Simulation summary

With r²SCAN+rVV10, we obtain for magnesium molybdenum oxide (MgMo<sub>2</sub>O<sub>6</sub>) (space group P4<sub>2</sub>/mnm) a formation energy of -2.35 eV per atom.